Simulation summary

Compound, Space group, Case, Functional, Remark, a_iso(²⁷Al) [MHz], b(²⁷Al) = (A∥ − A_iso)/2 [MHz]
wurtzite AlN, P63mc, "Ca on Al's site next to Ge on Al's site, charge -1, spin 1/2, about C1 symmetry, nucleus: Al with 4 N at 1.81 to 1.92 Å, 3.28 Å from the atom with the most spin", PBEsol on HSE06 geometries, this charge is never the stable one; the isotropic part lacks core polarization, 19.6, 1.46